First-principles data

Pt6AuBi (Fm-3m) was studied in DFT-PBEsol, where its bulk modulus equals 224 GPa.
Within DFT-PBEsol, orthorhombic V3Cu (No. 65) is found to have a V/N of 13 A^3/atom.
Within DFT-PBEsol, RbICl2 (R-3m) is found to have a V/N of 33 A^3/atom.
hexagonal TiSn (No. 194) was studied in DFT-PBEsol (remark: without LO-TO splitting), where its ω_max(Γ) equals 273 cm^-1.
SbRh3 (Pm-3m) (-1.2% biaxial strain in the (001) plane) was studied in OFR2, where its V/N equals 15 A^3/atom.
Within DFT (LDA), MgZn5SSe5 (Pm) is found to have a V/N of 22 A^3/atom.
Ba2Ga4SeS3Te4 (Pm) was studied in DFT (r2SCAN), where its average distance from Se to its 2 nearest neighbors equals 2.433 angstrom.
Within MACE-MPA-0 (machine-learned potential), Mg7S2Se2Te3 (C2/m) is found to have a Hill shear modulus of 32.39 GPa, an E_VRH of 80.45 GPa, a ν_VRH of 0.242, a vL (polycrystal) of 4.825 km/s, a polycrystalline shear wave velocity of 2.816 km/s and an elastic-constant Debye temperature TD of 329.4 K.
monoclinic RbCsAg3AuAs2 (No. 8) was studied in DFT-PBEsol (remark: without LO-TO splitting), where its ω_max(Γ) equals 298 cm^-1.
B2 ScAl (Pm-3m) was studied in WC, where its DOS within ~0.4 eV of EF equals 0.508 states/eV per atom.
cubic VCr (No. 221) was studied in mBEEF, where its V/N equals 12 A^3/atom.
tetragonal BeCdO2 (No. 115) was studied in N12, where its lowest zone-center optical phonon frequency (negative if imaginary) equals 176.4 cm^-1.